C11H12N2S (space group No. 2)
functional: r2SCAN+rVV10 shifted to the HSE06 gap
n∞: 1.83
high-frequency relative permittivity: 3.35
refractive index at 589 nm: 1.89
long-wavelength birefringence: 0.407
birefringence (λ = 589 nm): 0.480
Abbe number (νd): 20